When the (010) surface of Cr2Ag2SiS6 (C2/m, #12) (15.4 Å film) is calculated with HSE12 (remark: not the ground state), the magnetic moment per atom is 0.55 μB/atom.